Compound; Symmetry; System; Method; Remark; Result
TiNb4; I4/m; -; r2SCAN meta-GGA; -; V/N 17.8 Å³/atom
Ge2Si5C5; P3m1, #156; neutral germanium vacancy defect (3-fold site), periodic cell with 48 atoms; optPBE-vdW; -; average DOS within approximately ±0.4 eV of the Fermi level 0.192 states/eV per atom
BiAu4Pd3; I4/mmm, #139; -; GGA-PBEsol; -; average DOS within approximately ±0.4 eV of the Fermi level 0.499 states/eV per atom
MgCdZnSe3; P63mc; (10-10) surface, 7.2 Å film; r²SCAN+D3(BJ); -; conduction band minimum below the vacuum level 3.74 eV
Pb3CdSSe3; -; sheet; HSE06 hybrid DFT; doubtful; conduction band minimum below the vacuum level 3.19 eV
Rh2WMg; P4/mmm, #123; (110) slab, film thickness 8.1 Å; GGA-PBEsol; -; average DOS within approximately ±0.2 eV of the Fermi level 0.763 states/eV per atom
Hf2Nb16C15; C2/m; middle pair; WC; doubtful: it includes the strain energy of another functional's geometry; pair interaction energy E_int (negative values indicate attraction) 0.028 eV
BiTaO4; Cm; (010) surface, 7.9 Å film; HISS; -; ionization energy 7.80 eV
SnTi3Sc2Na2O12; R3, #146; -; GGA-PBEsol; -; ΔE_mix vs. R3 NaScTi2O6 and R3 NaScSn2O6 18.24 meV per atom
BaPd2Al; R-3m; -; AM05; -; average DOS within approximately ±0.4 eV of the Fermi level 0.467 states/eV per atom
LaAgSeTe; R-3m; -; r2SCAN meta-GGA; -; V/N 29.8 Å³/atom
KHI2; I4/mcm, #140; -; HSE06 hybrid DFT; -; "VRH shear modulus G 4.78 GPa; isotropic Young's modulus in the Voigt–Reuss–Hill (VRH) scheme 12.22 GPa; elastic stiffness coefficient c11 18.26 GPa; elastic stiffness coefficient c12 10.72 GPa; elastic stiffness coefficient c13 4.21 GPa; elastic stiffness coefficient c33 12.05 GPa"
Ni3Pt2Si2; C2/m, #12; -; r2SCAN meta-GGA; -; formation energy per atom -0.52 eV per atom
Co6Ti5Sc; Immm, #71; neutral titanium vacancy defect (site 1 of 3), periodic cell with 24 atoms; r2SCAN meta-GGA; -; "average DOS within approximately ±0.4 eV of the Fermi level 0.442 states/eV per atom; spin polarisation of the electronic states near the Fermi level 53.68 %; total spin moment per cell 6.819 μB; highest spin moment of any atom 1.314 μB"
Sn2GeSiO8; Imm2, #44; (100) slab, film thickness 9.7 Å; r2SCAN meta-GGA; -; conduction band minimum below the vacuum level 5.61 eV
Cr2Sc2CSi2; C2/m, #12; -; r2SCAN meta-GGA; -; V/N 14.2 Å³/atom
Lu3YLa2O9; P3m1, #156; substitutional barium on the lutetium site (site 2 of 3), sublattice concentration 1/9; r2SCAN meta-GGA; -; "total spin moment per cell 1 μB; highest spin moment of any atom 0.173 μB"
PdCo4Zr; F-43m, #216; neutral carbon interstitial, periodic cell with 24 atoms; GGA-PBEsol; -; "average DOS within approximately ±0.4 eV of the Fermi level 1.239 states/eV per atom; spin polarisation of the electronic states near the Fermi level -55.66 %; total spin moment per cell 18.64 μB; highest spin moment of any atom 1.553 μB"
MnPd3Al4; P4/mmm; (110) surface, 4.2 Å film; r2SCAN meta-GGA; -; work function Φ 4.69 eV
MnK2I5; I4mm, #107; neutral potassium vacancy defect, periodic cell with 32 atoms; sX-LDA; -; "calculated maximum bandgap in the neighbourhood of the Fermi energy 2.966 eV; total spin moment per cell 15 μB; highest spin moment of any atom 4.582 μB"
Rh2Ge; Pnma, #62; -; r²SCAN+SOC; -; calculated energy band gap 0.00 eV
KBaSb; P31m; -; DD-r²SCANH; -; "calculated maximum bandgap in the neighbourhood of the Fermi energy 1.604 eV; calculated energy gap between occupied and unoccupied states 1.604 eV"
Zn2IrY3Mg3; P31m, #157; -; GGA-PBEsol; -; average DOS within approximately ±0.4 eV of the Fermi level 0.960 states/eV per atom
Li9NS3; Pm-3m; neutral He interstitial, 52-atom cell, from the pure elements; r2SCAN meta-GGA; -; formation energy E_f 0.79 eV